When an O vacancy near the interface of ZrO₂/SiO₂ on the (001) surface of Si (1.7 Å into the amorphous SiO2 from interface 3, the second interface of SiO2 with ZrO2, at a site bonded to 2 Si, Fermi level at the VBM of Si, against O2 molecules) is calculated with r²SCAN (remark: one site in one model; not checked against measurements), the E_f (q = +1) is 7.10 eV and the E_f (q = 0) is 5.93 eV.